Task: estimate the r2SCANh result for ordered InAs$_{0.25}$P$_{0.75}$ (space group P$\bar{4}$3m) (remark: doubtful: it includes the strain energy of another functional's geometry).
Answer: enthalpy of mixing ΔH$_{mix}$ from the F$\bar{4}$3m end members InP and InAs 4.126 meV per atom